DFT results

We ran r2SCAN on an extra Co atom in amorphous sp²-bonded BN (mean over cells' lowest sites) (remark: not checked against measurements; the glass is a bond-switching model) and found that its (2+/+) thermodynamic transition level above the valence band edge is 0.61 eV.
When a magnesium-for-gallium substitution next to a zinc-for-gallium substitution in GaN (in its lowest form at each charge) is calculated with DD-r2SCAN (remark: its two charges lie on unlike sites or axes; not checked against measurements), the (0/−) thermodynamic transition level above the valence band edge is 0.47 eV, the pressure coefficient of ε(0/-1) − E$_{V}$ is 1 meV/GPa and the pressure coefficient of the depth of the (0/-1) charge transition level below the conduction band edge is 36 meV/GPa.
When a ruthenium-for-gallium substitution in Ga$_{3}$AlP$_{4}$ [P$\bar{4}$3m] (an ordered alloy) is calculated with HSE06 (remark: less sure for a partly filled d or f shell; a charge may not be stable), the (−/2−) thermodynamic transition level above the valence band edge is 2.01 eV and the (−/2−) thermodynamic transition level below the conduction band edge is 0.28 eV.
We ran DD-r2SCAN on the magnesium–vacancy pair in diamond (C) (net spin 1 μB at charge +1 and 0 μB at charge 0) (remark: the spin is unsure; may be a broken-symmetry spin state) and found that its (+/0) thermodynamic transition level above the valence band edge is 0.45 eV and its (+/0) thermodynamic transition level below the conduction band edge is 5.13 eV.
We ran PBEsol on r2SCAN geometries on interstitial W in amorphous Zr$_{2}$Al$_{2}$O$_{7}$ (mean over cells' lowest sites) (remark: not checked against measurements; a learned potential made the glass) and found that its (6+/5+) thermodynamic transition level above the valence band edge is 1.75 eV, its (5+/3+) thermodynamic transition level above the valence band edge is 1.99 eV, its (3+/2+) thermodynamic transition level above the valence band edge is 2.28 eV and its (2+/+) thermodynamic transition level above the valence band edge is 2.66 eV.
When Janus 2H MoSSe monolayer (no substrate) with substitutional Ti_Mo is calculated with r2SCAN+rVV10 (remark: such values missed their lab check), the (−/2−) thermodynamic transition level above the valence band edge is 1.62 eV, the (−/2−) thermodynamic transition level below the conduction band edge is 0.05 eV and the position of the -1/-2 defect transition level relative to E$_{vac}$ is -4.26 eV.
We ran dielectric-dependent range-separated hybrid r2SCAN on magnesium adatom on a free-standing trigonal-prismatic (2H) MoTe$_{2}$ monolayer (remark: such values missed their lab check) and found that its (+/0) thermodynamic transition level above the valence band edge is 0.93 eV, its (+/0) thermodynamic transition level below the conduction band edge is 0.98 eV and its position of the +1/0 defect transition level relative to E$_{vac}$ is -4.47 eV.
We ran r2SCAN on Mg on Si's site next to interstitial C in 4H-SiC [P63mc] (on the quasi-cubic site of Si, net spin 0 μB at charge 0 and 1 μB at charge -1) (remark: this method missed its lab check) and found that its (0/−) thermodynamic transition level above the valence band edge is 1.52 eV and its (0/−) thermodynamic transition level below the conduction band edge is 1.09 eV.